DFT results

Task: estimate the r²SCAN result for KSbP2S6 (space group P21, No. 4).
Answer: net moment 0.00 μB per atom

Task: estimate the r2SCAN+U result for Fe4O5 (space group Cmcm, No. 63).
Answer: energy of formation -1.54 eV per atom